Computed values

gaseous SnCp, name: (cyclopentadienyl)tin by binary-encounter-Bethe (BEB) theory on Hartree-Fock orbitals with an ωB97M-V threshold (remark: not checked against measurements) => total electron ionization cross section at 8 eV 0.853 Å², total electron ionization cross section at 10 eV 2.02 Å², total electron ionization cross section at 12 eV 3.45 Å², total electron ionization cross section at 15 eV 5.42 Å², total electron ionization cross section at 20 eV 8.67 Å², total electron ionization cross section at 30 eV 13.0 Å²
gaseous BH2(NMe3), name: dihydrido(trimethylamine)boron by binary-encounter-Bethe (BEB) theory on Hartree-Fock orbitals with an ωB97M-V threshold (remark: not checked against measurements) => total electron ionization cross section at 8 eV 0.832 Å², total electron ionization cross section at 10 eV 1.39 Å², total electron ionization cross section at 12 eV 1.86 Å², total electron ionization cross section at 15 eV 2.84 Å², total electron ionization cross section at 20 eV 5.45 Å², total electron ionization cross section at 30 eV 9.60 Å²
gaseous Au(C2H4), name: (ethylene)gold by binary-encounter-Bethe (BEB) theory on Hartree-Fock orbitals with an ωB97M-V threshold (remark: not checked against measurements; Hartree-Fock's electronic state may differ from DFT's) => total electron ionization cross section at 8 eV 0.278 Å², total electron ionization cross section at 10 eV 0.747 Å², total electron ionization cross section at 12 eV 1.26 Å², total electron ionization cross section at 15 eV 2.65 Å², total electron ionization cross section at 20 eV 5.00 Å², total electron ionization cross section at 30 eV 8.30 Å²
gaseous SiH(OMe)2, name: hydridodimethoxosilicon by binary-encounter-Bethe (BEB) theory on Hartree-Fock orbitals with an ωB97M-V threshold (remark: not checked against measurements) => total electron ionization cross section at 8 eV 0.0618 Å², total electron ionization cross section at 10 eV 0.363 Å², total electron ionization cross section at 12 eV 0.627 Å², total electron ionization cross section at 15 eV 1.44 Å², total electron ionization cross section at 20 eV 3.59 Å², total electron ionization cross section at 30 eV 7.32 Å²
gaseous PH(NMe2), name: (dimethylamido)hydridophosphorus by binary-encounter-Bethe (BEB) theory on Hartree-Fock orbitals with an ωB97M-V threshold (remark: not checked against measurements) => total electron ionization cross section at 8 eV 0.225 Å², total electron ionization cross section at 10 eV 0.591 Å², total electron ionization cross section at 12 eV 1.18 Å², total electron ionization cross section at 15 eV 2.33 Å², total electron ionization cross section at 20 eV 4.73 Å², total electron ionization cross section at 30 eV 8.34 Å²
gaseous SrF, name: strontium monofluoride by binary-encounter-Bethe (BEB) theory on Hartree-Fock orbitals with an ωB97M-V threshold (remark: not checked against measurements) => total electron ionization cross section at 8 eV 2.10 Å², total electron ionization cross section at 10 eV 3.13 Å², total electron ionization cross section at 12 eV 3.78 Å², total electron ionization cross section at 15 eV 4.42 Å², total electron ionization cross section at 20 eV 5.22 Å², total electron ionization cross section at 30 eV 5.80 Å²
gaseous Fe(PF3), name: (trifluorophosphine)iron by binary-encounter-Bethe (BEB) theory on Hartree-Fock orbitals with an ωB97M-V threshold (remark: not checked against measurements; Hartree-Fock's electronic state may differ from DFT's; a ground state's spin is unsure) => total electron ionization cross section at 8 eV 0.329 Å², total electron ionization cross section at 10 eV 1.02 Å², total electron ionization cross section at 12 eV 1.60 Å², total electron ionization cross section at 15 eV 2.32 Å², total electron ionization cross section at 20 eV 3.41 Å², total electron ionization cross section at 30 eV 5.76 Å²
gaseous Rh(Me-amd)(cod), name: (1,5-cyclooctadiene)(N,N'-dimethylacetamidinato)rhodium by binary-encounter-Bethe (BEB) theory on Hartree-Fock orbitals with an ωB97M-V threshold (remark: not checked against measurements; Hartree-Fock's electronic state may differ from DFT's) => total electron ionization cross section at 8 eV 0.283 Å², total electron ionization cross section at 10 eV 1.00 Å², total electron ionization cross section at 12 eV 2.58 Å², total electron ionization cross section at 15 eV 6.16 Å², total electron ionization cross section at 20 eV 14.1 Å², total electron ionization cross section at 30 eV 26.3 Å²
gaseous Mo(PhEt), name: (ethylbenzene)molybdenum by binary-encounter-Bethe (BEB) theory on Hartree-Fock orbitals with an ωB97M-V threshold (remark: not checked against measurements; Hartree-Fock's electronic state may differ from DFT's) => total electron ionization cross section at 8 eV 1.98 Å², total electron ionization cross section at 10 eV 3.82 Å², total electron ionization cross section at 12 eV 5.79 Å², total electron ionization cross section at 15 eV 8.93 Å², total electron ionization cross section at 20 eV 14.4 Å², total electron ionization cross section at 30 eV 21.7 Å²
gaseous Ni(dmamp)2, name: bis(1-dimethylamino-2-methyl-2-propoxo)nickel by binary-encounter-Bethe (BEB) theory on Hartree-Fock orbitals with an ωB97M-V threshold (remark: not checked against measurements; Hartree-Fock's electronic state may differ from DFT's) => total electron ionization cross section at 8 eV 0.239 Å², total electron ionization cross section at 10 eV 0.603 Å², total electron ionization cross section at 12 eV 1.39 Å², total electron ionization cross section at 15 eV 3.96 Å², total electron ionization cross section at 20 eV 11.3 Å², total electron ionization cross section at 30 eV 23.5 Å²
gaseous MoCp2H, name: bis(cyclopentadienyl)hydridomolybdenum by binary-encounter-Bethe (BEB) theory on Hartree-Fock orbitals with an ωB97M-V threshold (remark: not checked against measurements; Hartree-Fock's electronic state may differ from DFT's) => total electron ionization cross section at 8 eV 0.337 Å², total electron ionization cross section at 10 eV 1.19 Å², total electron ionization cross section at 12 eV 3.12 Å², total electron ionization cross section at 15 eV 6.00 Å², total electron ionization cross section at 20 eV 11.6 Å², total electron ionization cross section at 30 eV 19.8 Å²
gaseous YCl2, name: yttrium dichloride by binary-encounter-Bethe (BEB) theory on Hartree-Fock orbitals with an ωB97M-V threshold (remark: not checked against measurements; Hartree-Fock's electronic state may differ from DFT's) => total electron ionization cross section at 8 eV 0.421 Å², total electron ionization cross section at 10 eV 0.987 Å², total electron ionization cross section at 12 eV 1.42 Å², total electron ionization cross section at 15 eV 3.09 Å², total electron ionization cross section at 20 eV 5.85 Å², total electron ionization cross section at 30 eV 8.83 Å²
gaseous InMe(NEtMe), name: (ethylmethylamido)(methyl)indium by binary-encounter-Bethe (BEB) theory on Hartree-Fock orbitals with an ωB97M-V threshold (remark: not checked against measurements) => total electron ionization cross section at 8 eV 0.165 Å², total electron ionization cross section at 10 eV 0.744 Å², total electron ionization cross section at 12 eV 1.55 Å², total electron ionization cross section at 15 eV 3.12 Å², total electron ionization cross section at 20 eV 6.88 Å², total electron ionization cross section at 30 eV 12.2 Å²
gaseous MoCl2(PMe3), name: dichloro(trimethylphosphine)molybdenum by binary-encounter-Bethe (BEB) theory on Hartree-Fock orbitals with an ωB97M-V threshold (remark: not checked against measurements; Hartree-Fock's electronic state may differ from DFT's) => total electron ionization cross section at 8 eV 0.0653 Å², total electron ionization cross section at 10 eV 0.329 Å², total electron ionization cross section at 12 eV 1.14 Å², total electron ionization cross section at 15 eV 3.93 Å², total electron ionization cross section at 20 eV 9.23 Å², total electron ionization cross section at 30 eV 16.5 Å²
gaseous Zr(NH2)(NMe2), name: amido(dimethylamido)zirconium by binary-encounter-Bethe (BEB) theory on Hartree-Fock orbitals with an ωB97M-V threshold (remark: not checked against measurements; its ionization threshold is unsure; Hartree-Fock's electronic state may differ from DFT's; a ground state's spin is unsure; spin-contaminated) => total electron ionization cross section at 8 eV 0.961 Å², total electron ionization cross section at 10 eV 1.96 Å², total electron ionization cross section at 12 eV 3.09 Å², total electron ionization cross section at 15 eV 4.80 Å², total electron ionization cross section at 20 eV 7.94 Å², total electron ionization cross section at 30 eV 12.2 Å²
gaseous Mo(NtBu)2Br, name: bromobis(tert-butylimido)molybdenum by binary-encounter-Bethe (BEB) theory on Hartree-Fock orbitals with an ωB97M-V threshold (remark: not checked against measurements; Hartree-Fock's electronic state may differ from DFT's) => total electron ionization cross section at 8 eV 0.0483 Å², total electron ionization cross section at 10 eV 0.492 Å², total electron ionization cross section at 12 eV 1.46 Å², total electron ionization cross section at 15 eV 4.32 Å², total electron ionization cross section at 20 eV 11.3 Å², total electron ionization cross section at 30 eV 21.7 Å²